isolated slab with 8 metal-atom layers built from bulk P21/c Hf0.5Zr0.5O2 in the (011) orientation, 4 H2O adsorbed on each side of the slab per 38 Å² cell, alternating Hf and Zr cation planes
functional: PBEsol on r2SCAN+rVV10 geometries
remark: not checked against measurements
total energy referenced to the bulk monoclinic (P21/c) crystal and isolated H2O molecules at T = 0 K: -174.4 meV per cation

isolated slab with 6 metal-atom layers built from bulk P21/c ZrO2 in the (100) orientation, adsorbate density 4 H2O/28 Å² on each face
functional: one-shot HSE06 on r2SCAN+rVV10 orbitals and geometries
remark: not checked against measurements
total energy referenced to the bulk monoclinic (P21/c) crystal and isolated H2O molecules at T = 0 K: -171.4 meV per cation

a free-standing (110) film of 8 cation layers cut from monoclinic (P21/c) HfO2, with 1 H2O taken up on each face per 38 Å² cell
functional: r2SCAN+rVV10
remark: not checked against measurements
total energy referenced to the bulk monoclinic (P21/c) crystal and isolated H2O molecules at T = 0 K: 295.3 meV per cation